First-principles data

PBEsol run on defect-free single crystal of face-centered cubic Cu, tensile test along the (55-1) normal at 0 K with fixed in-plane lattice parameters and no shear, slip prevented by using the smallest cell, tension taken as positive finished: normal stress (at 33.75% strain) = 23.0 GPa, normal stress (at 34.5% strain) = 22.9 GPa, normal stress (at 36% strain) = 22.9 GPa, normal stress (at 39% strain) = 22.8 GPa, normal stress (at 42% strain) = 22.5 GPa